formula  system  functional  remark  E_a from the adsorbed reactant [eV]
*RuF5 → *RuF4 + *F on Ru(0001) predosed with fluorine to 11.8 atoms nm⁻²  supercell area of 1.02 nm²  rev-vdW-DF2  this method missed its lab check on clean surfaces' barriers; an adsorbed state may be short-lived; the barrier may be too high, as the path starts above the reactants' lowest state  0.98
dissociation of adsorbed Rh(CH2CHCH2)3 into adsorbed Rh(CH2CHCH2)2(CH2CHCH) and H on NH-precovered Rh(111) (3.8 NH per nm²)  supercell area of 1.57 nm²  RPBE//rev-vdW-DF2  the reactant is unbound in this method, so this means little  0.45
Ir(hfac)(CO)2* → Ir(hfac)(CO)* + CO* step on an iridium(111) surface precovered with 23.0 boron atoms per nm²  1.61 nm² cell, hfac: hexafluoroacetylacetonate  optB88-vdW//rev-vdW-DF2  the same calculation in rev-vdW-DF2 missed its lab check on clean surfaces' barriers; the surface itself rearranges; the layer rearranges into a higher form than its reference, and a lower one may exist; the layer has a lower arrangement that the search missed; the search may have missed a lower arrangement of the layer  0.79
reaction (CH3)2NNH2* → N(CH3)2* + NH2* on Mo(110) precovered with 2.3 acac per nm²  1.75 nm² cell, acac: acetylacetonate  r2SCAN+rVV10//rev-vdW-DF2  the same calculation in rev-vdW-DF2 missed its lab check on clean surfaces' barriers; the layer has a lower arrangement that the search missed  0.52
SiH2N(CH3)2* → SiHN(CH3)2* + H* on the Mo/Si-terminated (110) surface of tetragonal MoSi2  -  optB88-vdW//rev-vdW-DF2  the same calculation in rev-vdW-DF2 missed its lab check  0.47